Simulation summary

formula & case & theory & remark & result \\
\hline
4H-silicon carbide & P_{Si}-V_{Si} pair, 4H polytype, charge -3, on the Si site with 4 C at 1.88 to 1.89 Å and the Si site with 4 C at 1.89 to 1.90 Å, atom: P with 4 C at 1.69 to 1.85 Å, part of the defect & PBEsol ΔSCF on r2SCAN geometries & such values missed their lab check, which had only other elements & ΔEB(P 2p) relative to P_Si (q = +1) -1.95 eV \\
gallium phosphide & O_{P} center, charge +1, atom: P with 4 Ga at 2.30 to 2.39 Å, 4.2 Å from the defect & r2SCAN ΔSCF & such values missed their lab check, which had only other elements & ΔEB(P 2p) relative to the perfect crystal 0.45 eV; initial-state component of the phosphorus 2p XPS chemical shift, referenced to the defect-free host 0.46 eV; final-state contribution to the P 2p core-level shift relative to the perfect crystal -0.01 eV \\